Computed values

r2SCAN+rVV10 run on AgZnBSe3 (Cc, No. 9) finished: energy of formation = -0.34 eV per atom
r2SCAN+rVV10 run on MnTa3Nb8V4S8 (P4mm, No. 99) finished: energy of formation = -0.74 eV per atom
r²SCAN run on Ti9V2Co2NiC11 (P4/mmm, No. 123) finished: energy of formation = -0.75 eV per atom
r²SCAN run on BeGa2O4 (Fd-3m, No. 227) finished: energy of formation = -2.24 eV per atom
r2SCAN+rVV10 run on Ti2TaS5 (Cmcm, No. 63) finished: energy of formation = -1.50 eV per atom
r²SCAN run on ordered Sc0.6In0.4N (R-3m, No. 166) finished: energy of formation = -1.26 eV per atom
r2SCAN+rVV10 run on SiP2N4S (P21, No. 4) finished: energy of formation = -0.63 eV per atom
r2SCAN+rVV10 run on AgHf2Se4 (Fd-3m) finished: energy of formation = -1.18 eV per atom